{"compound": "TiAu2", "space_group": "I4/mmm", "method": "DFT-r2SCAN", "density [g/cm³]": 14.50, "energy above competing phases [meV/atom]": -61, "cohesive energy [eV/atom]": 4.30, "states at Fermi level [per eV per atom]": 0.42}
{"compound": "SrZn2P2", "space_group": "P-3m1, trigonal", "method": "Slack's formula on r²SCAN's elastic constants", "lattice thermal conductivity at 300 K by Slack's formula [W/(m K)]": 16.8}